Calculated properties

Compound  Method  Remark  Binding energy to the surface (negative if bound) [eV]  E_f (vs. Mo(s), HF(g), PH3(g), H2(g)) [eV]
Mo(PF3)6/Mo(110)  RPBE//rev-vdW-DF2  the same calculation in rev-vdW-DF2 missed its lab check  0.37  -7.56